When RuCoIr2Si8 [P2/m] is calculated with DFT-PBE, the density of states within about 0.4 eV of the Fermi level is 0.437 states/eV per atom.